When the B<sub>Si</sub>–V<sub>Si</sub> center in zincblende Si<sub>0.5</sub>Ge<sub>0.5</sub> (an ordered alloy, charge 0, Cs symmetry, local vibrational mode: the highest of 3) is calculated with r2SCAN (remark: the cell may be too small; may depend on the cell's size and k-points), the share of the mode's kinetic energy (on the defect's B) is 0.93, the share of the mode's kinetic energy (on a Ge 2.10 Å from the defect's B) is 0.04 and the angle of the motion from a ⟨100⟩ direction (for the defect's B) is 23 degrees.